Within r2SCAN, the (010) surface of Pd5Sn2 (space group Ibam) (12.5-Å-thick slab) is found to have an E_vac − E_F of 4.33 eV.